formula	space group	theory	result
Hg2SnGeAs4	I-4	r2SCAN+rVV10	band centre from the Fermi level (filled shells, Ge 4s) -9.83 eV; electrons per atom (filled shells, Ge 4p) 2.4; electrons per atom (filled shells, As 4s) 1.7; band centre from the Fermi level (filled shells, As 4s) -11.14 eV; electrons per atom (filled shells, As 4p) 3.9; band centre from the Fermi level (filled shells, As 4p) -3.17 eV
La2Ni3RhAs4 (lanthanum nickel rhodium arsenide)	P-4m2	r2SCAN	band centre from the Fermi level (filled shells, Rh 4d) -2.82 eV; electrons per atom (filled shells, As 4s) 1.6; band centre from the Fermi level (filled shells, As 4s) -11.75 eV; electrons per atom (filled shells, As 4p) 3.6; band centre from the Fermi level (filled shells, As 4p) -4.16 eV
Ti4GeTe8	R3m	r2SCAN+rVV10	band centre from the Fermi level (filled shells, Te 5s) -11.33 eV; electrons per atom (filled shells, Te 5p) 4.4; band centre from the Fermi level (filled shells, Te 5p) -2.87 eV
LaPt3S4 (lanthanum platinum sulfide)	Pm-3n	r2SCAN	band centre from the Fermi level (filled shells, S 3p) -5.00 eV
La8P3Se5	R-3m	r2SCAN+rVV10	band centre from the Fermi level (filled shells, Se 4p) -4.19 eV
Ba2InGa2Sb4 (barium indium gallium antimonide)	C2/m	r2SCAN+rVV10	band centre from the Fermi level (filled shells, Ga 4s) -6.41 eV; electrons per atom (filled shells, Ga 4p) 2.1; electrons per atom (filled shells, Sb 5s) 1.6; band centre from the Fermi level (filled shells, Sb 5s) -9.31 eV; electrons per atom (filled shells, Sb 5p) 3.8; band centre from the Fermi level (filled shells, Sb 5p) -2.77 eV
Cu2MgSbS4	I-42m	r2SCAN	band centre from the Fermi level (filled shells, S 3p) -4.05 eV
Tl3Cr2SbSe6	C2/m	r2SCAN+rVV10	band centre from the Fermi level (filled shells, Sb 5s) -8.78 eV; electrons per atom (filled shells, Sb 5p) 2.4; electrons per atom (filled shells, Se 4p) 4.6; band centre from the Fermi level (filled shells, Se 4p) -3.39 eV
Cs3Ce3SnSe8 (cesium cerium tin selenide)	R-3m	r2SCAN+rVV10	band centre from the Fermi level (filled shells, Sn 5s) -6.86 eV; electrons per atom (filled shells, Sn 5p) 1.9; electrons per atom (filled shells, Se 4p) 4.7; band centre from the Fermi level (filled shells, Se 4p) -2.29 eV
AgIn3Sn2S8 (silver indium tin sulfide)	R3m	r2SCAN	band centre from the Fermi level (filled shells, Sn 5s) -7.04 eV; electrons per atom (filled shells, Sn 5p) 1.8; electrons per atom (filled shells, S 3p) 4.7; band centre from the Fermi level (filled shells, S 3p) -3.58 eV
Rb2Pd2US4	C2/m	r2SCAN	band centre from the Fermi level (filled shells, U 5f) -1.31 eV; electrons per atom (filled shells, S 3p) 4.6; band centre from the Fermi level (filled shells, S 3p) -3.61 eV
ordered InSb0.75As0.25	P-43m	r2SCAN+rVV10	band centre from the Fermi level (filled shells, Sb 5p) -2.48 eV; electrons per atom (filled shells, As 4s) 1.5; band centre from the Fermi level (filled shells, As 4s) -10.92 eV; electrons per atom (filled shells, As 4p) 3.7; band centre from the Fermi level (filled shells, As 4p) -2.85 eV
Y2CuAs2	P63/mmc	r2SCAN	band centre from the Fermi level (filled shells, As 4p) -3.46 eV
InTe2	Cmcm	r2SCAN+rVV10	band centre from the Fermi level (filled shells, Te 5p) -2.55 eV
La2ScZrSb4	P2/m	r2SCAN+rVV10	band centre from the Fermi level (filled shells, Zr 4d) -2.58 eV; electrons per atom (filled shells, Sb 5s) 1.5; band centre from the Fermi level (filled shells, Sb 5s) -9.40 eV; electrons per atom (filled shells, Sb 5p) 3.8; band centre from the Fermi level (filled shells, Sb 5p) -2.64 eV
Y2MnFeGe2C	Cm	r2SCAN	band centre from the Fermi level (filled shells, Ge 4s) -9.15 eV; electrons per atom (filled shells, Ge 4p) 3.2; band centre from the Fermi level (filled shells, Ge 4p) -3.09 eV; electrons per atom (filled shells, C 2p) 3.4; band centre from the Fermi level (filled shells, C 2p) -3.50 eV
Ag3Bi3MnSe8 (silver bismuth manganese selenide)	R-3m	r2SCAN+rVV10	band centre from the Fermi level (filled shells, Mn 3d) -3.48 eV; electrons per atom (filled shells, Se 4p) 4.6; band centre from the Fermi level (filled shells, Se 4p) -2.92 eV
U2PH2Se	P-3m1	r2SCAN	band centre from the Fermi level (filled shells, H 1s) -4.52 eV; electrons per atom (filled shells, Se 4p) 4.3; band centre from the Fermi level (filled shells, Se 4p) -3.95 eV
Rb2PuSnTe4	P2/m	r2SCAN+rVV10	band centre from the Fermi level (filled shells, Sn 5s) -5.99 eV; electrons per atom (filled shells, Sn 5p) 1.9; electrons per atom (filled shells, Te 5s) 1.7; band centre from the Fermi level (filled shells, Te 5s) -10.47 eV; electrons per atom (filled shells, Te 5p) 4.6; band centre from the Fermi level (filled shells, Te 5p) -1.92 eV
Y4SbAsTe2	P2/m	r2SCAN+rVV10	band centre from the Fermi level (filled shells, As 4s) -11.44 eV; electrons per atom (filled shells, As 4p) 4.0; band centre from the Fermi level (filled shells, As 4p) -3.35 eV; electrons per atom (filled shells, Te 5s) 1.6; band centre from the Fermi level (filled shells, Te 5s) -12.59 eV; electrons per atom (filled shells, Te 5p) 4.6
LaNiCuP2 (lanthanum nickel copper phosphide)	I-4m2	r2SCAN	band centre from the Fermi level (filled shells, Cu 3d) -3.88 eV; electrons per atom (filled shells, P 3p) 3.8; band centre from the Fermi level (filled shells, P 3p) -4.03 eV
Rb3Sc2HfTe6 (rubidium scandium hafnium telluride)	C2/m	r2SCAN+rVV10	band centre from the Fermi level (filled shells, Te 5s) -11.86 eV; electrons per atom (filled shells, Te 5p) 4.8; band centre from the Fermi level (filled shells, Te 5p) -3.49 eV
K3U2TiS6 (potassium uranium titanium sulfide)	C2/m	r2SCAN	band centre from the Fermi level (filled shells, Ti 3d) -1.90 eV; electrons per atom (filled shells, S 3p) 4.8; band centre from the Fermi level (filled shells, S 3p) -3.81 eV
LaScFe2Ge2C	Cm	r2SCAN	band centre from the Fermi level (filled shells, Fe 3d) -2.64 eV; electrons per atom (filled shells, Ge 4s) 1.4; band centre from the Fermi level (filled shells, Ge 4s) -8.97 eV; electrons per atom (filled shells, Ge 4p) 3.1; band centre from the Fermi level (filled shells, Ge 4p) -3.01 eV; electrons per atom (filled shells, C 2p) 3.4
SnNb2Te4 (tin niobium telluride)	P2_1/c	r2SCAN+rVV10	band centre from the Fermi level (filled shells, Te 5s) -11.66 eV; electrons per atom (filled shells, Te 5p) 4.2; band centre from the Fermi level (filled shells, Te 5p) -3.32 eV
Y4Bi2PSe	P2/m	r2SCAN+rVV10	band centre from the Fermi level (filled shells, P 3p) -3.32 eV; electrons per atom (filled shells, Se 4p) 4.7; band centre from the Fermi level (filled shells, Se 4p) -4.92 eV
Sc4SnC2As	P-6m2	r2SCAN	band centre from the Fermi level (filled shells, C 2p) -1.99 eV; electrons per atom (filled shells, As 4s) 1.7; band centre from the Fermi level (filled shells, As 4s) -10.70 eV; electrons per atom (filled shells, As 4p) 3.8; band centre from the Fermi level (filled shells, As 4p) -2.71 eV
PdSbSe3	P2_1/m	r2SCAN+rVV10	band centre from the Fermi level (filled shells, Se 4p) -3.60 eV
LaMnS3 (lanthanum manganese sulfide)	Pnma	r2SCAN	band centre from the Fermi level (filled shells, S 3p) -3.11 eV
Rb3Tl2S4 (rubidium thallium sulfide)	C2/c	r2SCAN+rVV10	band centre from the Fermi level (filled shells, S 3p) -2.69 eV
Ce2AgBr8 (cerium silver bromide)	C2/m	r2SCAN+rVV10	band centre from the Fermi level (filled shells, Br 4p) -2.58 eV
PuVCl6 (plutonium vanadium chloride)	C2/m	r2SCAN+U+rVV10	band centre from the Fermi level (filled shells, Cl 3p) -3.42 eV